First-principles data

fluorine transfer from adsorbed PF3 to the Si-terminated (10-11) surface of hexagonal MoSi2 to form adsorbed PF2
functional: rev-vdW-DF2
d_TS(P-F), breaking bond: 1.90 angstrom
absolute value of the transition-state imaginary frequency, frozen slab: 206 cm^-1
q_ads(TS), net Bader charge: -0.64 e
ZPE correction to the forward barrier: -0.03 eV